Compound, Symmetry, Case, Method, Remark, CBM depth below vacuum [eV], experiment
orthorhombic Al₃AsP₂, "Imm2, orthorhombic", "(010) surface plane, 11.7-Å-thick slab", GGA-PBEsol, -, 4.55, -
orthorhombic In₃P₂Sb, "Imm2, orthorhombic", "(010) surface plane, 19.4-Å-thick slab", RPBE+D3, -, 4.03, -
SnSiO4, P-421m, "(100) surface, 9.1 Å film", PBEsol+D3(BJ), -, 5.30, -
monoclinic SSeSn, "Cm, monoclinic", "two-dimensional (2D) nanosheet, 2 layers thick", PBE+D3, doubtful, 5.29, -
CdI₂, -, "two-dimensional (2D) nanosheet, biaxial strain ε∥ = +2.25%", HSE06@PBE, -, 3.54, -
monoclinic NbO₅V, "Cm, monoclinic", "(010) surface plane, 7.4-Å-thick slab", GGA-PBEsol, -, 5.07, -
cotunnite HfO2, Pnma, "(001) surface, 13.0 Å film", GGA-PBE, -, 4.14, HfO2 (phase not stated): electron affinity 2.7 eV
rock-salt PbTe, -, "(001) surface plane, 9.8-Å-thick slab", RPBE, -, 3.54, PbTe (Fm-3m): electron affinity 4.6 eV